DFT results

Compound; Space group; Method; Shear elastic modulus [GPa]; Young's modulus of elasticity [GPa]; Poisson's ratio (μ); Density [g/cm³]; B [GPa]; Universal elastic anisotropy index
GaZn3Rh; P213; r2SCAN; 48.6; 130; 0.33; 8.60; 130; 0.06